- Cd2Zn4S3Te3 (space group Cm): MACE-MPA-0 (machine-learned potential) E_f -0.6 eV per atom
- Hf5N5S2 (space group C2/m): r2SCAN E_f -1.9 eV per atom
- In2Al2Ga4As5N3 (space group Pm): PBEsol E_f -0.2 eV per atom
- Fe3NiB4 (iron nickel boride) (space group Pm): SevenNet-0 (machine-learned potential) E_f -0.4 eV per atom
- Sn3Si (tin silicide) (space group P1): MACE-MPA-0 (machine-learned potential) (remark: doubtful) E_f 0.2 eV per atom
- titanium monosilicide (space group Cmmm): WC E_f -0.6 eV per atom; vs experiment: TiSi (Pnma): formation enthalpy = -39.2 kcal/mol (298 K)
- Bi4O4IBr3 (space group Pm): r2SCAN E_f -1.2 eV per atom
- boron thiophosphate (space group I-4): RPBE (remark: doubtful: it includes the strain energy of another functional's geometry) E_f -0.2 eV per atom
- PbSn intermetallic (space group R-3m): MACE-MPA-0 (machine-learned potential) E_f 0.0 eV per atom
- ZrPtSi (zirconium platinum silicide) (space group Pnma): PBEsol (remark: doubtful: it includes the strain energy of another functional's geometry) E_f -1.2 eV per atom
- RbKTiCl6 (rubidium potassium titanium chloride) (space group F-43m): LDA E_f -2.2 eV per atom
- HfZr2C3 (hafnium zirconium carbide) (space group Immm): PBEsol E_f -1.0 eV per atom
- HfSeTe (space group P3m1): vdW-DF-cx (remark: doubtful: it includes the strain energy of another functional's geometry) E_f -1.1 eV per atom
- BiSb3SeTe5 (space group Cm): PET-OMAD-S (machine-learned potential) E_f -0.2 eV per atom
- YNbO4 (space group P2/c): LDA (remark: doubtful: it includes the strain energy of another functional's geometry) E_f -3.6 eV per atom
- KSrCO3F (space group P-6m2): r2SCAN+D3(BJ)-ATM E_f -2.6 eV per atom